DFT-PBEsol run on hcp Ru, vacancy-assisted diffusion of substitutional tantalum on ruthenium sites, path: the lowest for long-range travel finished: migration barrier = 2.49 eV
LAK on r2SCAN geometries run on amorphous InGaZnO_x (In/Ga/Zn molar ratio 2/1/1), O atom (neighbours Zn at 2.06 Å (which has 4 O), In at 2.11 Å (5 O), In at 2.12 Å (5 O), In at 2.40 Å (6 O); 3.09 Å from the defect) at an O vacancy (charge +1; the missing O was bonded to 3 In and 1 Zn; nearest metals In at 2.1 Å, Zn at 2.2 Å, In at 2.3 Å, In at 2.5 Å and Ga at 3.3 Å) (remark: not checked against measurements; a learned potential made the glass; it may ionize in a larger cell; this form is never the stable one in HSE06) finished: isotropic ¹⁷O hyperfine coupling = -59.0 MHz, principal ¹⁷O hyperfine value (smallest in size) = -51.5 MHz, principal ¹⁷O hyperfine value (middle in size) = -51.6 MHz, principal ¹⁷O hyperfine value (largest in size) = -73.9 MHz